bare monoclinic HfO2(-111), band of the C-H stretch of CH3 bonded to Si (one mode per cell) at the reacting site after the step SiMe2(NMe2)2 → SiMe2(NMe2)* + NMe2*, 1.3 nm² cell by rev-vdW-DF2 (remark: such values missed their lab check in r2SCAN+rVV10; the product may have lower forms) => ω_harm 2984 cm⁻¹
a free-standing (10-10) film of 4 cation layers cut from hexagonal (P-3m1) La2O3, indexed on a 3.9 × 3.9 × 6.1 Å cell, 2×1 cell, with 2 H2O taken up on each face per 48 Å² cell by r²SCAN on r²SCAN+rVV10 geometries (remark: the same calculation in r2SCAN+rVV10 missed its lab check) => γ_surf (mean of both faces, relative to the crystal and free H2O at 0 K) -0.03 J/m^2
ordered ZnSe0.25S0.75 (P-43m), W substitutional on Zn, ordered structure, atoms exchanged with the bulk elements by HSE06 (remark: a hybrid suits this metal reservoir poorly; not checked against measurements) => formation energy (EF = Eg/2) 4.15 eV, defect charge state q (EF at midgap) 1 e, formation energy in the +2 charge state with the Fermi level at the valence band maximum 1.20 eV, formation energy in the +1 charge state with the Fermi level at the valence band maximum 2.63 eV, formation energy in the 0 charge state with the Fermi level at the valence band maximum 4.70 eV, formation energy in the -1 charge state with the Fermi level at the valence band maximum 7.65 eV
CaMgSi2O6 (amorphous), reaction Si-O + HF → Si-F + H-O of one molecule with one Si-O bond, one reaction site chosen for a low transition state: 1.62 Å bond, attacked Si 4-fold coordinated by O, leaving O linked to 1 Si and 2 Mg, making angles of 110° and 120° with the bond by rev-vdW-DF2 on r²SCAN+rVV10 geometries (remark: not checked against measurements; a learned potential made the glass; other bonds change too; the search is unsure in glasses with a metal) => reactant complex energy with respect to the isolated molecule and the empty glass -0.41 eV